Calculated properties

compound & symmetry & case & theory & remark & E$_{vac}$ − E$_{F}$ [eV] & measured \\
\hline
MnP-type PtSi & - & (001)-oriented surface, 12.0 Å slab & r2SCAN & - & 4.83 & PtSi (Pnma): work function = 5.4 eV (300 K) \\
TaAsCl & R3m & sheet, 3 layers & r2SCAN & doubtful & 5.16 & - \\
MgCdZn$_{2}$O$_{4}$ & #38 & (010)-oriented surface, 4.0 Å slab & PBE & - & 5.61 & - \\
BiSb$_{3}$Se$_{4}$Te$_{2}$ & - & Br substitutional on Se (site 4 of 4) in a sheet, 1 out of 8 & HSE06 & doubtful & 4.52 & - \\
fcc Ru & - & (111)-oriented surface, 8.7 Å slab & RPBE & - & 4.75 & Ru (hcp, P63/mmc): work function = 4.52 eV (photoelectric) \\
Cu3Ni & Pm-3m & (111) surface, 8.2 Å film & PBE & - & 4.72 & - \\
MoIr$_{3}$ & #221 & (111)-oriented surface, 4.4 Å slab & PBEsol & - & 5.27 & - \\
Ni$_{2}$GeSi & #26 & (010)-oriented surface, 11.5 Å slab & PBE & - & 4.37 & - \\